{"compound": "CoCp2 adsorbed on bare C54-TiSi2(001)", "system": "coverage 0.64 per nm², intact", "method": "optB88-vdW", "remark": "not checked against measurements; partly dissociated, with a bond stretched by over 18%; the thin slab distorts; the surface is metastable, as it has a lower form", "adsorption energy, negative when adsorption is favourable [eV]": -3.16}
{"compound": "surface reaction HBr_ad → Br_ad + H_ad on the Al termination of γ-TiAl(110)", "method": "rev-vdW-DF2", "Br–H distance in the transition state, breaking bond [Å]": 1.54, "modulus of the imaginary harmonic frequency of the transition structure on a rigid slab [cm^-1]": 33, "net Bader charge on the adsorbate in the activated complex [e]": -0.25, "zero-point vibrational energy correction to the forward reaction barrier [eV]": -0.03}